DFT results

At the r2SCAN meta-GGA level, In2GaAl2N5 (space group I-4m2) shows a transverse speed of sound in a polycrystal of 3.960 km/s and an elastic Debye temperature of 566.0 K.
At the DFT (PBEsol) level, alpha-ZrSi (space group Pnma) shows a transverse speed of sound in a polycrystal of 4.173 km/s and an elastic Debye temperature of 532.0 K.
According to DFT (PBEsol), monoclinic SrSiNb2O8 (space group C2/m) has a transverse speed of sound in a polycrystal of 2.765 km/s and an elastic Debye temperature of 376.7 K.
At the SevenNet-0 (machine-learned potential) level, orthorhombic Ca2SnSe2S2 (space group Pbam) shows a transverse speed of sound in a polycrystal of 2.040 km/s and an elastic Debye temperature of 229.4 K.
At the r2SCAN meta-GGA level, tetragonal Co2GeS4 (space group I-42m) shows a transverse speed of sound in a polycrystal of 2.754 km/s and an elastic Debye temperature of 334.2 K.
At the DFT (PBEsol) level, LiY2O3H (space group Immm) shows a transverse speed of sound in a polycrystal of 4.456 km/s and an elastic Debye temperature of 678.2 K.
According to SevenNet-0 (machine-learned potential), triclinic Li2Ca2BrCl5 (space group P1) has a transverse speed of sound in a polycrystal of 1.965 km/s and an elastic Debye temperature of 222.4 K.
According to DFT (PBEsol), Sn2Si2CGe3 (space group Amm2) has a transverse speed of sound in a polycrystal of 2.650 km/s and an elastic Debye temperature of 317.6 K.
At the r2SCAN meta-GGA level, orthorhombic ScGe2NbO6 (space group Amm2) shows a transverse speed of sound in a polycrystal of 2.745 km/s and an elastic Debye temperature of 384.0 K.
At the DFT (PBEsol) level, tetragonal AgAlO2 (space group I-42d) shows a transverse speed of sound in a polycrystal of 1.629 km/s and an elastic Debye temperature of 237.5 K.
According to PET-OMAD-S (machine-learned potential), tetragonal Cu5PdSn2 (space group I4/mmm) has a transverse speed of sound in a polycrystal of 1.895 km/s and an elastic Debye temperature of 262.8 K.
According to PET-OMat-S (machine-learned potential), rhombohedral YZr3Co6Al2 (space group R3m) has a transverse speed of sound in a polycrystal of 2.972 km/s and an elastic Debye temperature of 403.6 K.
At the vdW-DF3-opt1 level, cubic Ca3CdO4 (space group Pm-3m) shows a transverse speed of sound in a polycrystal of 4.033 km/s and an elastic Debye temperature of 561.6 K.
According to DFT (PBEsol), Rb4HI3 (space group Pm-3m) has a transverse speed of sound in a polycrystal of 1.307 km/s and an elastic Debye temperature of 121.2 K.
According to DFT (PBEsol), tetragonal AgCuAlGaTe4 (space group I-4) has a transverse speed of sound in a polycrystal of 1.910 km/s and an elastic Debye temperature of 209.2 K.
According to DFT (PBEsol), monoclinic Ag3InGa2O6 (space group C2/m) has a transverse speed of sound in a polycrystal of 2.420 km/s and an elastic Debye temperature of 347.3 K.
According to PET-OMat-S (machine-learned potential), monoclinic Cu2CdSnSeSTe2 (space group Cm) has a transverse speed of sound in a polycrystal of 1.858 km/s and an elastic Debye temperature of 206.5 K.
At the DFT-LDA level, RbCN (space group Pmmn) shows a transverse speed of sound in a polycrystal of 1.391 km/s and an elastic Debye temperature of 163.1 K.
According to PET-OMat-S (machine-learned potential), Pt4NiPd3Si4 (space group I-42m) has a transverse speed of sound in a polycrystal of 1.895 km/s and an elastic Debye temperature of 262.5 K.
According to DFT (PBEsol), rhombohedral Ti3Al2 (space group R-3m) has a transverse speed of sound in a polycrystal of 3.470 km/s and an elastic Debye temperature of 458.2 K.
At the HSE06 hybrid DFT level, monoclinic V10CuAg (space group C2/m) shows a transverse speed of sound in a polycrystal of 2.807 km/s and an elastic Debye temperature of 397.0 K.
At the PET-OMAD-S (machine-learned potential) level, tetragonal CaCdF4 (space group P4/mmm) shows a transverse speed of sound in a polycrystal of 2.661 km/s and an elastic Debye temperature of 376.9 K.
According to DFT (PBEsol), Na3NbS2Se2 (space group Fmm2) has a transverse speed of sound in a polycrystal of 1.583 km/s and an elastic Debye temperature of 184.0 K.
According to DFT (PBEsol), monoclinic NaLi3Sr2O4 (space group Cm) has a transverse speed of sound in a polycrystal of 3.412 km/s and an elastic Debye temperature of 482.8 K.
At the PET-OMAD-S+D3(BJ) (machine-learned potential) level, HgGaAlTe2Se2 (space group C2) shows a transverse speed of sound in a polycrystal of 1.752 km/s and an elastic Debye temperature of 193.8 K.
According to DFT (PBEsol), monoclinic Sr2Sc2O5 (space group C2/m) has a transverse speed of sound in a polycrystal of 3.173 km/s and an elastic Debye temperature of 431.9 K.
According to MACE-MPA-0 (machine-learned potential), Ag2Cu4AsPS8 (space group Pm) has a transverse speed of sound in a polycrystal of 2.142 km/s and an elastic Debye temperature of 265.9 K.
At the DFT (PBEsol) level, orthorhombic PbGa2S2Se2 (space group Cccm) shows a transverse speed of sound in a polycrystal of 2.005 km/s and an elastic Debye temperature of 229.6 K.
At the DFT (PBEsol) level, orthorhombic Sc5In3N8 (space group Immm) shows a transverse speed of sound in a polycrystal of 4.604 km/s and an elastic Debye temperature of 669.1 K.
At the r2SCAN meta-GGA level, SnSi4 (space group Imma) shows a transverse speed of sound in a polycrystal of 3.846 km/s and an elastic Debye temperature of 449.3 K.
According to HSE06 hybrid DFT, monoclinic Ba3Sr2N2S2 (space group Cm) has a transverse speed of sound in a polycrystal of 1.919 km/s and an elastic Debye temperature of 210.2 K.
At the PET-OMAD-S (machine-learned potential) level, 3C-SiC (space group F-43m) shows a transverse speed of sound in a polycrystal of 7.338 km/s and an elastic Debye temperature of 1104 K. As measured, SiC (F-43m) has a Debye temperature of 1200 K (3C, 300 K). As measured, SiC (phase not stated) has a transverse speed of sound of 7600 m/s, or 7.6 km/s (ceramic, 1.8% porosity).